formula, space group, functional, lattice constant a [Å], lattice constant c [Å]
Cd₂MgSe₃, P3m1, DFT (PBE), 4.340, 10.60